First-principles data

- orthorhombic SrLaO2I [Cmcm]: r2SCAN+rVV10 shifted to the HSE06 gap direct optical absorption onset E_onset at 1 μm⁻¹ 4.72 eV, calculated absorption onset relative to the band gap 0.16 eV, direct optical absorption onset E_onset at 10 μm⁻¹ 5.60 eV, α_dir(589 nm) 0.00 per μm, theoretical maximum power conversion efficiency of a 0.5 μm thick solar cell from direct absorption 0.0 %
- tetragonal BaSr3Bi2O [I4mm]: r2SCAN+rVV10 bulk-to-shear modulus ratio 1.51, speed of longitudinal sound waves 3.45 km/s, transverse speed of sound 2.05 km/s, average sound speed v_avg 2.27 km/s, Θ_D 211 K, minimum lattice thermal conductivity 0.41 W/(m K)